Computed values

r²SCAN on r²SCAN+rVV10 geometries gives a surface Ge atom (bonded to 3 Ge, and to Pt of the adsorbate; 0.2 Å below the adsorbate-free surface's top heavy atom; one of 2 alike) beside intact adsorbed Pt(MeCp)Me3 on bare Ge(100), with buckled dimers (p(2×2)) (coverage 0.78 per nm²) (remark: partly dissociated, with a bond stretched by over 18%; at best metastable, as a reacted form is lower) an atoms-in-molecules (AIM) charge on Ge in the ground state of 0.07 e, a Q_Bader of Ge (final state, incl. core-hole charge) of -0.24 e and a difference between the highest and lowest initial-state Ge 3d5/2 shifts of like atoms of 0.19 eV.